With DFT (r2SCAN), we obtain for Al [No. 225] (pure shear stress on the (111) plane in the [11-2] direction) (remark: past the first instability in r2SCAN) a lowest phonon frequency (over a small supercell's wavevectors without the translations, negative if imaginary, at 17.5% shear strain) of -1.65 THz.
Calculations on SiBrCl2* → SiCl2* + Br* on the Si-terminated tetragonal WSi2(112) surface with rev-vdW-DF2 (remark: this method missed its lab check; the saddle is mainly another motion than the bond's breaking) yield an activation barrier from the adsorbed reactant of 0.16 eV.
With ωB97M-V//ωB97X-D3(BJ), we obtain for gaseous Ti(OMe)3(OH2) (name: aquatrimethoxotitanium) (remark: not checked against measurements; a ground state's spin is unsure) an adiabatic electron affinity (the anion is in loosely held pieces) of 0.12 eV.
Calculations on a C atom (in C4H12NSi; bonded to 3 H and Si; one of 2 alike) of reacted SiMe2(NMe2)2 (split into C4H12NSi (on Ge and Si) and C2H6N (on Si)) on clean, dimerized Si0.5Ge0.5(100) with p(2x2) dimer buckling (coverage = 0.82/nm2) with r2SCAN ΔSCF on r2SCAN+rVV10 geometries (remark: not checked against measurements; one random arrangement of the alloy; other products may be lower) yield a core-level C 1s binding-energy shift (relative to C bonded to 3 H and Si in gaseous SiMe2(NMe2)2) of 0.17 eV, an initial-state part of the C 1s shift (relative to C bonded to 3 H and Si in gaseous SiMe2(NMe2)2) of 1.78 eV and a final-state (screening) part of the C 1s shift (relative to C bonded to 3 H and Si in gaseous SiMe2(NMe2)2) of -1.61 eV.
Calculations on an adlayer of CHC on Ir(111) (1.03 nm² cell) with rev-vdW-DF2 (remark: the surface itself rearranges) yield a work function (4.8 per nm²) of 4.45 eV, a mean Bader charge per adsorbate (4.8 per nm²) of -0.47 e, a work function (5.8 per nm²) of 4.25 eV, a mean Bader charge per adsorbate (5.8 per nm²) of -0.47 e, a work function (6.8 per nm²) of 4.31 eV and a mean Bader charge per adsorbate (6.8 per nm²) of -0.43 e.
Calculations on the aqueous equilibrium [Ga(OH)3(H2O)2] ⇌ [Ga(OH)4]⁻ + H2O + H⁺ with r2SCAN-D4/SMD//B3LYP-D4 with 12 explicit outer waters (remark: the same calculation in ωB97M-V/SMD missed its lab check; the method's mean absolute error on like measurements is 2.6 log units) yield a pKa at 25 °C of 4.6.
With rev-vdW-DF2, we obtain for the Langmuir–Hinshelwood step cyclo[C(CH2)CHCHCHCH](a) + O(a) → cyclo[C(CH)CHCHCHCH](a) + OH(a) over Ru(0001) (remark: not checked against measurements) a reaction energy (each species adsorbed separately) of 0.89 eV.
With B3LYP-D4/C-PCM with no outer waters, we obtain for [GaBr(H2O)5]2+ in water (geometry: octahedral, multiplicity: 1) a O-H bond length of the most positive H of 0.974 Å, a zero-point energy of 333.5 kJ/mol and a coordination number of Ga of 6.
With optB88-vdW//rev-vdW-DF2, we obtain for SiH2F* ⟶ SiH2* + F* at the Si-terminated (011) facet of IrSi (lattice constants b < a < c) (remark: the same calculation in rev-vdW-DF2 missed its lab check; the saddle has no imaginary mode on a rigid slab) an activation barrier from the adsorbed reactant of 0.30 eV.
Calculations on Si(100)-(2×1) with one Cl on each dimer atom and adsorbed CO (coverage 0.85 × 10¹⁴ cm⁻², molecular state) with RPA@PBEsol//r2SCAN+rVV10 (remark: not checked against measurements) yield an adsorption energy (negative if bound) of -0.08 eV.
Calculations on a Se atom (bonded to 3 W at 2.51 to 2.53 Å and 1 Hf at 3.33 Å; 1.6 Å into the monolayer WSe2 from the interface) in a stack of non-crystalline HfO2 on top of a single WSe2 monolayer with HSE06 ΔSCF on HSE06+D3(BJ) geometries (remark: atoms' shifts narrowly missed their lab check; one small model of the interface) yield a core-level Se 3d binding-energy shift (relative to the mean line inside the monolayer WSe2) of 0.22 eV.
Calculations on the reaction Zn(CH3)2(g) → ZnCH3* + CH3* (dissociative adsorption; ZnCH3 goes to the P atom and CH3 to the In atom) at two top atoms that surface each other across a trough (bare In and bare P) on bare InP(110) (1.47 nm² simulation cell) with rev-vdW-DF2//r2SCAN+rVV10 (remark: not checked against measurements) yield an adsorption energy before reaction (negative if bound) of -0.63 eV and a reaction energy (from the separated reactants to the product) of -0.66 eV.
With DFT-PBEsol, we obtain for YCoSi2 [No. 63] (after r2SCAN structural relaxation, unit cell with c < a < b) a ballistic conductance per area (across the (111) plane) of 0.696 ×10¹⁵ S/m².
Calculations on polar orthorhombic (Pca21) HfO2 (clamped to the polar phase's (011) plane at +1% biaxial strain, in its own lowest orientation) with DFT (r2SCAN) (remark: not checked against measurements) yield a shortest edge of the pseudocubic cell of 5.032 Å, a middle edge of the pseudocubic cell of 5.068 Å and a longest edge of the pseudocubic cell of 5.299 Å.
With LC-ωPBE-D3(BJ)/SMD//B3LYP-D4, we obtain for the aqueous cleavage of the Si-Ge bond of SiH2(OH)-GeH3 (a cluster model of SiGe) by F⁻ (3 further explicit waters, etchant at 1 mol/L, associative path) (remark: this method missed its lab check; the change with temperature is unreliable; rough, as its top isn't a saddle; ωB97M-V's barriers for Ge and SiGe are far above those from measured etch rates) a log10 of the Eyring rate per bond in s⁻¹ (80 °C, 1 mol/L of etchant) of 2.5.
Calculations on an H atom (neighbours Zn at 1.74 Å (which has 3 O), In at 1.79 Å (4 O); nearest O at 2.54 and 2.85 Å) at an O vacancy holding one H (charge +1; as H on metal; the missing O was bonded to 2 In and 2 Zn; nearest metals In at 1.9 Å, Zn at 1.9 Å, In at 2.4 Å, Zn at 2.4 Å and Zn at 3.7 Å) in amorphous In-Ga-Zn oxide (In:Ga:Zn = 2:1:3) with LAK on r2SCAN geometries (remark: such values missed their lab check, which had only other elements; a learned potential made the glass) yield a quadrupole coupling C_Q of ²H of 0.064 MHz and a field-gradient asymmetry η of 0.33.